DFT results

Compound	Space group	Case	Method	Remark	Result
TiCo6Ge3Si3	P3m1, #156	-1% biaxial strain in the (0001) plane	PBE	-	net moment 0.04 μB per atom
A15 V3Si	Pm-3n, #223	-0.5% biaxial strain in the (111) plane	r²SCAN	-	density of states within about 0.2 eV of the Fermi level 1.424 states/eV per atom; energy relative to the unstrained cell 0.472 meV/atom; mean in-plane stress, positive in tension -1.377 GPa
YGa2AlN4 (yttrium gallium aluminum nitride)	Pm, #6	+0.8% biaxial strain in the (001) plane	PBEsol	-	lattice constant a 5.241 Å; lattice constant b 3.332 Å; lattice constant c 5.816 Å; density 5.092 g/cm³; mean distance to the nearest neighbour 1.948 Å; shortest distance from Y to its first shell of neighbours 2.141 Å
GeSi2O6	C222, #21	-2% biaxial strain in the (100) plane	optB88-vdW	doubtful	hole mass (harmonic mean over directions) 2.774 m_e
Ge2Si	Fm-3m, #225	-	GFN1-xTB (tight binding)	without LO-TO splitting	top optical phonon 180 cm⁻¹
MoWS3Se	Pm, #6	-	PBEsol	doubtful: it includes the strain energy of another functional's geometry	energy of formation -0.90 eV per atom
Pd-Fe compound PdFe	R-3m, #166	-	PBEsol	-	calculated band gap 0.00 eV
Tl2Ga2SeTe3	Fmm2, #42	-	PBEsol	-	lattice constant a 6.660 Å; lattice constant b 11.61 Å; lattice constant c 11.76 Å; density 7.380 g/cm³; mean distance to the nearest neighbour 2.749 Å; shortest distance from Se to its first shell of neighbours 2.457 Å